First-principles data

When interstitial hydrogen near the interfaces of SiO₂ on the polar basal faces of 4H-SiC (4.7 Å into the 4H-SiC from interface 2, the C face, (000-1), of 4H-SiC against SiO2, bonded to 1 C + 1 Si at charge +1, bonded to 3 Si at charge -1) is calculated with HSE (remark: one site in one model; a metastable level; this method missed its lab check; includes rebonding), the vertical level above valence band of 4H-SiC (charge 0 to +1) is -0.15 eV, the relaxation energy after the vertical transition (charge 0 to +1) is 2.51 eV and the mass-weighted displacement ΔQ between the charge states (+1/0) is 3.0 amu^½ Å.